Computed values

(110)-oriented AuLa2Ge surface [Fm-3m], 10.5-Å-thick slab / WC / work function φ: 2.41 eV
ZrNi4P2 [P42/mnm], (001) surface, 5.3 Å film / DFT (LDA) / work function φ: 4.68 eV